Simulation summary

## second transition state in the aqueous cleavage of the Si-Br bond of SiH(SiH3)2-Br (a cluster model of silicon after a halogen's etch) by water, 3 further explicit waters, in pure water, associative path; at this point: Si-Br breaks and H transfer
ωB97M-V/SMD//B3LYP-D4 results
Si-Br WBO (bond to leaving group): 0.26
IAO atomic charge at the Si centre: 0.54 e
partial charge on the leaving bromine from intrinsic atomic orbital analysis: -0.68 e